| Crystal | Symmetry | Case | Method | Remark | Result |
|---|---|---|---|---|---|
| Ag5InSnSb | Pmm2 | - | DFT-PBE | - | near-Fermi-level density of states (DOS, window half-width ≈ 0.2 eV) 0.305 states/eV per atom |
| PbSiGe2 | R3m | -1% uniaxial strain along [1-100] | DFT-PBEsol | - | near-Fermi-level density of states (DOS, window half-width ≈ 0.2 eV) 0.148 states/eV per atom; E_strained − E_unstrained 0.657 meV/atom; applied uniaxial stress (σ > 0 for tension) -0.711 GPa |
| HfWB | P3m1, #156 | same cell size and shape as HfWC | DFT-PBEsol | - | near-Fermi-level density of states (DOS, window half-width ≈ 0.2 eV) 0.692 states/eV per atom; average v_F 3.676 10⁵ m/s; arithmetic mean of the Voigt and Reuss shear moduli 62.93 GPa; E_Hill 173.8 GPa; elastic stiffness constant C11 436.2 GPa; elastic stiffness constant C12 129.2 GPa |
| WPBr | P-6m2, #187 | - | PBE+D3(BJ) | - | near-Fermi-level density of states (DOS, window half-width ≈ 0.2 eV) 0.828 states/eV per atom |
| La2NiSiS6 | P4/mmm, #123 | pressurized to 15 GPa | DFT (r2SCAN) | - | near-Fermi-level density of states (DOS, window half-width ≈ 0.2 eV) 0.214 states/eV per atom |
| Ga3NPAs | P3m1 | on the lattice of Al3NPAs | DFT-PBEsol | - | near-Fermi-level density of states (DOS, window half-width ≈ 0.2 eV) 0.088 states/eV per atom |
| Cu4In3Sn | Pmm2, #25 | -2.4% axial strain in the [001] direction | DFT (r2SCAN) | - | near-Fermi-level density of states (DOS, window half-width ≈ 0.2 eV) 0.318 states/eV per atom; applied uniaxial stress (σ > 0 for tension) -2.273 GPa |
| Fe8CN | Fm-3m, #225 | - | DFT (LDA) | - | near-Fermi-level density of states (DOS, window half-width ≈ 0.2 eV) 1.167 states/eV per atom; spin polarization near the Fermi level -53.55 %; maximum spin magnetic moment on a single atom 2.969 μB |
| ZrPt2Se6 | P-3m1 | - | PBE+D3(BJ) | - | near-Fermi-level density of states (DOS, window half-width ≈ 0.2 eV) 0.155 states/eV per atom |
| ZrWS2 | Pmm2 | -2% uniaxial strain along [010] | GFN1-xTB (tight binding) | doubtful: it relaxed to a cell whose proportions differ from the given one's by over 8% | near-Fermi-level density of states (DOS, window half-width ≈ 0.2 eV) 0.824 states/eV per atom; average v_F 2.061 10⁵ m/s; E_strained − E_unstrained 2.748 meV/atom; applied uniaxial stress (σ > 0 for tension) -2.115 GPa |
| GaSiGe2 | P2 | - | DFT (LDA) | - | near-Fermi-level density of states (DOS, window half-width ≈ 0.2 eV) 0.358 states/eV per atom; average v_F 10.58 10⁵ m/s |
| tungsten ditelluride (WTe2) | - | two-dimensional structure | DFT (r2SCAN) | - | near-Fermi-level density of states (DOS, window half-width ≈ 0.2 eV) 0.128 states/eV per atom |
| Sr2MnAlO6 | P4/mmm | on the lattice of Sr2MnFeO6 | revPBE | - | near-Fermi-level density of states (DOS, window half-width ≈ 0.2 eV) 0.560 states/eV per atom; spin polarization near the Fermi level 61.64 %; maximum spin magnetic moment on a single atom 1.970 μB |
| 1T-chromium diselenide | - | +0.75% isotropic strain within the (0001) plane | rev-vdW-DF2 | - | near-Fermi-level density of states (DOS, window half-width ≈ 0.2 eV) 0.580 states/eV per atom; average v_F 3.744 10⁵ m/s; spin polarization near the Fermi level 69.48 %; maximum spin magnetic moment on a single atom 2.496 μB; E_strained − E_unstrained 0.741 meV/atom; average of the two in-plane principal stresses (tension taken as positive) 0.905 GPa |
| CoAuZn2 | P4/mmm, #123 | - | DFT-PBE | - | near-Fermi-level density of states (DOS, window half-width ≈ 0.2 eV) 0.432 states/eV per atom; average v_F 4.561 10⁵ m/s; spin polarization near the Fermi level 17.89 %; maximum spin magnetic moment on a single atom 0.247 μB |
| VSnSe4 | P2/m | - | r²SCAN+rVV10 | - | near-Fermi-level density of states (DOS, window half-width ≈ 0.2 eV) 0.546 states/eV per atom; spin polarization near the Fermi level 56.86 %; maximum spin magnetic moment on a single atom 1.393 μB |
| ordered Zr0.2Ti0.8N | Immm, #71 | - | AM05 | - | near-Fermi-level density of states (DOS, window half-width ≈ 0.2 eV) 0.410 states/eV per atom |
| TaNb2N3 | P-3m1, #164 | pressurized to 5 GPa | DFT-PBE | - | near-Fermi-level density of states (DOS, window half-width ≈ 0.2 eV) 0.447 states/eV per atom |
| SnPb3C2Ge2 | P3m1, #156 | - | WC | - | near-Fermi-level density of states (DOS, window half-width ≈ 0.2 eV) 0.353 states/eV per atom |
| Ag | Im-3m | - | PW91 | doubtful | near-Fermi-level density of states (DOS, window half-width ≈ 0.2 eV) 0.287 states/eV per atom; total energy with respect to the face-centered cubic phase 39.33 meV/atom |
| BaSn3 | Pm-3m, #221 | - | WC | doubtful | near-Fermi-level density of states (DOS, window half-width ≈ 0.2 eV) 0.347 states/eV per atom; average v_F 5.135 10⁵ m/s |
| Cd3PdN | Pm-3m, #221 | - | DFT (r2SCAN) | - | near-Fermi-level density of states (DOS, window half-width ≈ 0.2 eV) 0.397 states/eV per atom |
| Sn | Pm-3m | at 8 GPa | revPBE | - | near-Fermi-level density of states (DOS, window half-width ≈ 0.2 eV) 0.482 states/eV per atom; average v_F 14.35 10⁵ m/s |
| ZrTiVN | P-6m2 | - | DFT-PBEsol | - | near-Fermi-level density of states (DOS, window half-width ≈ 0.2 eV) 1.146 states/eV per atom |